First-principles data

PET-OMat-S (machine-learned potential) gives rhombohedral Be₃Hg₄Se₂Te₅ (R3m) a heat of formation of -0.19 eV/atom.